{"compound": "Pd3Te2Se2", "space_group": "Cm", "method": "HSE06", "N(E) within ~0.4 eV of EF [states/eV per atom]": 0.372, "excess enthalpy over a mechanical mixture of C2/m Pd₃Te₄ and C2/m Pd₃Se₄ [meV per atom]": 6.216}
{"compound": "Mg₂Hf₂Ti", "space_group": "I4/mmm, tetragonal", "system": "neutral H at an interstitial site (Hᵢ), 25-atom host supercell", "method": "r2SCAN+SOC", "N(E) within ~0.4 eV of EF [states/eV per atom]": 0.657}
{"compound": "Gd2SCl4", "space_group": "C2/c", "system": "(001) surface, 3.4 Å film", "method": "HSE06", "maximum atom-resolved spin moment [μB]": 6.992}
{"compound": "In₃GaAl₄Sb₈", "space_group": "Pm, monoclinic", "system": "neutral O at an interstitial site (Oᵢ), 32-atom host supercell, chemical potentials taken from the elemental phases", "method": "HSE06", "remark": "doubtful: it includes the strain energy of another functional's geometry", "ΔEf [eV]": -2.03}
{"compound": "Sc₂As", "space_group": "P4/nmm, tetragonal", "method": "PBEsol", "lowest zone-center optical phonon frequency (negative if imaginary) [1/cm]": 120.7}
{"compound": "SrIn₂SnO₆(11-20) surface", "space_group": "R-3, rhombohedral", "system": "5.5 Å thick", "method": "r2SCAN+rVV10", "ionisation energy [eV]": 6.47}
{"compound": "Cu₇Al₃", "space_group": "C2/m, monoclinic", "method": "PBEsol", "remark": "without LO-TO splitting", "highest Γ-point phonon frequency [1/cm]": 326}
{"compound": "Nb₅Al₃(101) surface", "space_group": "I4/mcm, tetragonal", "system": "9.1 Å thick", "method": "r²SCAN", "average nearest-neighbor distance ⟨dNN⟩ [Å]": 2.675, "vertical distance between the film's topmost and bottommost nuclei [Å]": 7.411, "minimum atomic pair distance r_min [Å]": 2.511}
{"compound": "Ir₂Cu₃Al₃", "space_group": "P3m1, trigonal", "system": "neutral Al vacancy defect (VAl) (9-fold site), 32-atom host supercell, chemical potentials taken from the elemental phases", "method": "HSE06", "remark": "doubtful: it includes the strain energy of another functional's geometry", "ΔEf [eV]": 2.40}
{"compound": "PtAg(010) surface", "space_group": "Pmmn, orthorhombic", "system": "11.8 Å thick", "method": "LDA", "remark": "doubtful: the cells may differ in a second way, such as a distortion that only some of them made, so their differences needn't come from the stated change", "N(E) within ~0.2 eV of EF [states/eV per atom]": 0.583}
{"compound": "Cu₄BeZnGe₂Se₆Te₂", "space_group": "Pm, monoclinic", "method": "PET-MAD-S 1.6 (machine-learned potential)", "GH [GPa]": 27.66, "VRH-averaged elastic modulus E [GPa]": 72.03, "max. Γ phonon freq. (computed cell) [1/cm]": 453.6, "excess enthalpy over a mechanical mixture of Cm Cu₂ZnGeSe₃Te and Cm Cu₂BeGeSe₃Te [meV per atom]": 3.867, "νH": 0.302, "aggregate compressional wave velocity VP [km/s]": 4.181}
{"compound": "GeSi₃C₃Sn(010) surface", "space_group": "Amm2, orthorhombic", "system": "10.3 Å thick", "method": "r²SCAN", "remark": "doubtful", "N(E) within ~0.2 eV of EF [states/eV per atom]": 0.252}
{"compound": "RuNiCu₉Al", "space_group": "P3m1, trigonal", "system": "neutral Cu vacancy defect (VCu) (next to 8 Cu), 36-atom host supercell", "method": "SG4", "N(E) within ~0.4 eV of EF [states/eV per atom]": 0.672}
{"compound": "Sc₃ZnN", "space_group": "R-3c, rhombohedral", "method": "PBEsol", "compression modulus [GPa]": 112}
{"compound": "Y₄PtCu₃", "space_group": "Pmm2, orthorhombic", "method": "r²SCAN", "θD from elastic constants [K]": 218.4}
{"compound": "MgTiPtPd", "space_group": "F-43m, cubic", "system": "neutral Pt on the Pd site (PtPd), 32-atom host supercell", "method": "PBEsol", "N(E) within ~0.4 eV of EF [states/eV per atom]": 0.772}